According to DFT (r2SCAN), H_i–H_i in monoclinic HfO2 [P2_1/c] (defect charge of 0) (remark: such values missed their lab check) has a ΔEB(O 1s) w.r.t. perfect bulk (initial-state approx., 1 atom, 3.1 Å from defect center) of 0.02 eV, a ΔEB(O 1s) w.r.t. perfect bulk (initial-state approx., 1 atom, 4.7 Å from defect center) of 0.07 eV and a ΔEB(O 1s) w.r.t. perfect bulk (initial-state approx., 1 atom, 4.8 Å from defect center) of 0.06 eV.